Computed values

CaHgF4 in P4/mmm
functional: r2SCAN
transverse speed of sound in a polycrystal: 2.208 km/s
elastic Debye temperature: 307.2 K

wurtzite GeC in P63mc
functional: r2SCAN
transverse speed of sound in a polycrystal: 5.239 km/s
elastic Debye temperature: 750.9 K

Ba3ZnCdSb4 in Cm
functional: PET-OMat-S (machine-learned potential)
transverse speed of sound in a polycrystal: 1.739 km/s
elastic Debye temperature: 175.5 K

NaAgSe in Cmme
functional: r2SCAN
remark: doubtful: it relaxed to a cell whose proportions differ from the given one's by over 8%
transverse speed of sound in a polycrystal: 1.163 km/s
elastic Debye temperature: 130.4 K